Relaxed structures from a DFT study of Nb on Zr's site next to interstitial H in ZrO2 (P21/c)

They can include metastable forms, forms that only their symmetry keeps from distorting, and reference structures, such as a clean host or a free molecule. Many lattices were held, and may come from another functional. Learned potentials proposed many of the starting structures, and made any amorphous part.

A supercell with the defect (1 H, 1 Nb, 96 O and 47 Zr atoms, charge -1, net moment 1 μB), relaxed in HSE06:
145
Lattice="-4.2917 -10.4497 -5.2508 4.2917 -10.4497 5.2508 -11.1685 5.2249 5.2802" pbc="T T T"
Zr -3.385 -10.225 -3.717
O -4.944 -9.102 -2.744
O -4.497 -11.782 -2.492
O -4.492 -6.566 -2.486
O -2.598 -14.775 -1.838
O -7.779 -9.538 -1.83
O -2.614 -9.54 -1.818
O -2.611 -4.323 -1.831
Zr -6.069 -10.667 -1.518
Zr -6.062 -5.443 -1.518
Zr -3.804 -13.292 -1.108
Zr -8.984 -8.046 -1.114
Zr -3.814 -8.05 -1.082
O -2.069 -17.413 -0.805
O -7.263 -12.155 -0.772
O -2.091 -12.157 -0.784
O -7.265 -6.93 -0.787
O -2.116 -6.917 -0.752
O -12.438 -6.919 -0.712
O -0.216 -19.635 -0.122
O -0.213 -14.407 -0.128
O -5.314 -14.332 -0.111
O -10.536 -9.169 -0.121
O -5.383 -9.168 -0.124
O -0.226 -9.175 -0.118
O -10.535 -3.958 -0.102
O -5.379 -3.958 -0.112
O -0.229 -3.955 -0.119
O -4.927 -11.701 0.129
O -10.084 -6.496 0.133
O -4.927 -6.489 0.143
O -3.013 -13.968 0.795
O -8.207 -8.73 0.787
O -3.065 -8.711 0.833
O -13.349 -3.513 0.822
O -8.203 -3.519 0.806
O -3.051 -3.509 0.806
Zr -1.342 -18.065 1.1
Zr -6.486 -12.848 1.107
Zr -1.329 -12.842 1.102
Zr -11.657 -7.616 1.132
Zr -6.494 -7.614 1.105
Zr -1.343 -7.591 1.143
Zr -11.64 -2.389 1.125
Zr -6.488 -2.396 1.113
Zr -1.343 -2.389 1.123
Zr 0.913 -15.453 1.531
Zr -4.25 -15.45 1.51
Zr -9.39 -10.222 1.534
Zr -4.242 -10.241 1.528
Zr 0.908 -10.225 1.527
Zr -9.399 -5.005 1.546
Zr 0.883 -5.011 1.548
Zr -4.261 0.245 1.526
Zr -4.224 -5.004 1.568
O -2.527 -16.569 1.837
O -7.687 -11.341 1.849
O -2.52 -11.345 1.825
O -7.688 -0.894 1.841
O -2.542 -0.896 1.849
O -12.847 -6.122 1.884
O -7.692 -6.127 1.854
O -2.501 -6.078 1.898
O -5.827 -14.343 2.507
O -0.649 -14.335 2.509
O -10.954 -9.109 2.521
O -5.817 -9.112 2.501
O -0.669 -9.116 2.506
O -10.961 -3.88 2.528
O -5.81 -3.883 2.517
O -0.662 -3.873 2.517
O -5.813 1.384 2.488
O -5.379 -16.978 2.729
O -0.171 -6.578 2.735
O -10.504 -11.794 2.774
O -5.366 -11.814 2.755
O -0.201 -11.798 2.757
O -10.51 -6.568 2.773
O -5.359 -6.575 2.763
O -10.511 -1.343 2.775
O -5.363 -1.336 2.763
O -8.631 -14.76 3.441
O -3.484 -14.779 3.413
O -3.54 -9.668 3.446
O 1.676 -9.56 3.406
O -8.626 -9.547 3.43
O -8.633 -4.33 3.438
O -8.632 0.907 3.431
O -3.495 -4.327 3.464
Zr -6.939 -15.909 3.747
Zr -6.921 -10.678 3.739
Zr -1.772 -10.68 3.738
Zr -6.915 -5.45 3.747
Zr -6.921 -0.21 3.732
Zr -12.071 -10.678 3.75
Nb -1.78 -5.454 3.825
Zr -12.073 -5.443 3.765
Zr -12.072 -0.223 3.762
Zr -4.667 -8.091 4.14
Zr 0.467 -8.05 4.142
Zr -9.833 -13.283 4.18
Zr -4.677 -13.296 4.16
Zr 0.475 -13.287 4.163
Zr -9.824 -8.062 4.174
Zr -9.829 -2.833 4.179
Zr -4.675 -2.839 4.172
Zr -9.831 2.39 4.187
O -2.865 -7.194 4.297
O -8.123 -12.156 4.491
O -2.954 -12.198 4.465
O 2.182 -12.166 4.471
O -8.115 -6.94 4.484
O -8.118 -1.708 4.475
O -6.256 -9.194 5.145
O -1.068 -9.204 5.127
O -6.255 -3.956 5.146
O -0.506 -6.532 5.349
O -10.93 -11.719 5.413
O -5.783 -11.726 5.392
O -0.637 -11.729 5.388
O -10.928 -6.493 5.403
O -5.778 -6.498 5.39
O -10.942 -1.269 5.402
O -5.795 -1.257 5.394
O -10.948 3.954 5.419
H -2.481 -5.44 5.452
O -3.92 -8.731 6.042
O 1.263 -8.748 6.04
O -9.056 -8.741 6.066
O -9.062 -3.506 6.065
O -3.935 -3.491 6.085
O -9.067 1.708 6.074
Zr -2.236 -7.52 6.273
Zr -7.347 -7.616 6.375
Zr -7.353 -2.382 6.372
Zr -5.102 -10.217 6.787
Zr -5.12 -5 6.81
O -8.553 -11.358 7.128
O -8.554 -6.128 7.107
O -8.544 -0.894 7.108
O -3.538 -6.242 7.223
O -6.671 -9.109 7.777
O -6.677 -3.881 7.779
O -6.248 -6.57 8.038
Zr -7.797 -5.451 9.011
